Calculated properties

Q: What does scalar-relativistic Hartree-Fock give for the titanium–bismuth neutral-atom pair in isolation (lowest electronic state found, relative to the separate atoms) (remark: not checked against measurements)?
A: The interaction energy (0.3 Å apart) is 10239.0 eV, the interaction energy (0.35 Å apart) is 6857.6 eV, the interaction energy (0.4 Å apart) is 4701.0 eV, the interaction energy (0.45 Å apart) is 3334.4 eV, the interaction energy (0.5 Å apart) is 2437.9 eV and the interaction energy (0.6 Å apart) is 1366.8 eV.

Task: estimate the r2SCAN result for oxygen interstitial in a TiN(001)/amorphous SiO<sub>2</sub>/TiN(001) sandwich with 1.7 additional oxygen atoms per nm² (6.3 Å from the electrode's outer plane at interface 1, in the amorphous SiO2, 8.6×10¹³ per cm²) (remark: one site in one model; a lone defect's would differ; only one void was searched; not checked against measurements).
Answer: formation energy at the electrode's Fermi level (against O2 molecules) 0.56 eV

Q: What does rev-vdW-DF2//r2SCAN+rVV10 give for the reaction Al* + F* + CF3COOH(g) → Al(CF3COO)* + HF(g) at a top Al atom (originally bonded to 3 O and 3 F) on fluorinated α-Al<sub>2</sub>O<sub>3</sub>(0001) with 15.3 F/nm² (1.37 nm² cell) (remark: not checked against measurements)?
A: The reaction energy of the ligand's uptake is 0.87 eV.

Q: What does r2SCAN+rVV10//rev-vdW-DF2 give for bond scission in adsorbed SiH<sub>3</sub>OC(CH<sub>3</sub>)(CHC(CH<sub>3</sub>)(O)) yielding the adsorbates SiH<sub>2</sub>OC(CH<sub>3</sub>)(CHC(CH<sub>3</sub>)(O)) and H on the Si-terminated (011) facet of IrSi (cell edges b < a < c) (remark: the same calculation in rev-vdW-DF2 missed its lab check; the saddle has no imaginary mode on a rigid slab; it probably has a faster way to split; the saddle is mainly another motion than the bond's breaking; the top lies below the separated reactants or products)?
A: The energy of the transition state relative to the gas-phase reactant is -2.22 eV.

Q: What does scalar-relativistic MP2 give for the cesium–rhenium neutral-atom pair in isolation (lowest electronic state found, relative to the separate atoms) (remark: not checked against measurements; lacks spin-orbit coupling, which matters here; less sure, as one determinant describes the pair poorly)?
A: The interaction energy (2 Å apart) is 5.059 eV, the interaction energy (2.2 Å apart) is 2.629 eV, the interaction energy (2.8 Å apart) is 0.614 eV and the interaction energy (3 Å apart) is 0.594 eV.

Task: estimate the transition-state theory on r2SCAN+rVV10 result for the reaction C4H12NSi* + H2O → C4H13NOSi + H* at a full inhibitor layer of bis(dimethylamino)dimethylsilane (bound by SiMe2(NMe2)2 + H* → SiC4H12N* + C2H7N; 2.0 per nm²) on β-Si<sub>3</sub>N<sub>4</sub>(0001) with 6.0 OH/nm² and 6.0 NH/nm² (1.50 nm² cell, gas at 10 Pa) (remark: this method missed its lab check on layers' densities and losses; the slab has a lower form).
Answer: Arrhenius activation energy of the reaction from the adsorbed state (250 °C) 1.36 eV, log10 of the prefactor of the reaction from the adsorbed state in s⁻¹ (250 °C) 11.8, log10 of the rate constant of the reaction from the adsorbed state in s⁻¹ (250 °C) -1.3, log10 of the reverse rate constant in s⁻¹ (250 °C) -2.0, Arrhenius activation energy of desorption of the gaseous product (250 °C) 0.89 eV and log10 of the prefactor of desorption of the gaseous product in s⁻¹ (250 °C) 18.0

Task: estimate the optB88-vdW//rev-vdW-DF2 result for the reaction CCC* → C2* + C* on Si-terminated CoSi2(111) (remark: not checked against measurements; the surface itself rearranges).
Answer: reaction energy (each species adsorbed separately) 0.45 eV

Q: What does optB88-vdW//rev-vdW-DF2 give for the reaction Ti(CH<sub>3</sub>)Cl* → TiCl* + CH<sub>3</sub>* on Al-terminated γ-TiAl(110) (remark: the same calculation in rev-vdW-DF2 missed its lab check)?
A: The activation barrier from the adsorbed reactant is 1.05 eV.

Task: estimate the rev-vdW-DF2//r2SCAN+rVV10 result for the reaction O-H* + HfCp(NMe2)3 → O-Hf(C5H5)(NMe2)2* + HNMe2 (HfCp(NMe2)3 = (cyclopentadienyl)tris(dimethylamido)hafnium) at a full inhibitor layer of butanoic acid (bound by nPrCOOH + OH* → C4H7O2* + H2O; 3.4 per nm²) on OH-terminated amorphous SiO<sub>2</sub> (4.1 OH nm⁻²) (1.45 nm² cell) (remark: not checked against measurements; one patch of a glass that a learned potential made; the separated products may be too high; the slab has a lower form).
Answer: reaction energy (from the separated reactants to the separated products) 0.21 eV

Q: What does HSE06 on r2SCAN+rVV10 geometries give for antipolar orthorhombic (Pbca) HfO<sub>2</sub> co-doped with 6.25 cat.% Gd and 6.25 cat.% Nb (stress-free, one quasi-random Hf28Gd2Nb2O64 cell) (remark: not checked against measurements; 4f levels left out)?
A: The computed band gap (counting any defect levels) is 4.69 eV.

Task: estimate the ωB97M-V/SMD//B3LYP-D4 with 12 explicit outer waters plus a DLPNO-CCSD(T) correction found without them result for the ligand exchange [NbOCl(OH)2(H2O)2] + Cl⁻ + H⁺ ⇌ [NbOCl2(OH)(H2O)2] + H2O in water (remark: not checked against measurements, and ωB97M-V/SMD's mean absolute error on binding constants is 1.8 log units).
Answer: log10 of the equilibrium constant at 25 °C 1.5

Task: estimate the HSE06 ΔSCF on r2SCAN geometries result for a Ga atom (with a share of the trapped electrons; neighbours O at 1.87, 1.88 and 1.93 Å; nearest metal In at 2.95 Å; 3.69 Å from the defect) at interstitial H (charge -1; as a hydroxyl; nearest metals Ga at 2.2 Å, Ga at 2.5 Å, Ga at 2.7 Å, Zn at 2.8 Å and In at 3.0 Å) in amorphous InGaZnO4 (remark: not checked against measurements; a learned potential made the glass; metals trap two of the electrons, and in HSE06 such forms are almost never as stable as charge +1; includes a lasting rearrangement of the glass; without the cell's charged background, about 0.2 eV higher per unit of positive charge).
Answer: core-level Ga 2p binding-energy shift (relative to its element's mean in the defect-free film) -0.53 eV